Calculated properties

We ran GLLB-SC on Mg2SiS4 (P-3m1) and found that its effective mass of electrons is 0.37 mₑ.
When C2H6Mg (P21/c) is calculated with rVV10, the effective mass of electrons is 0.50 mₑ.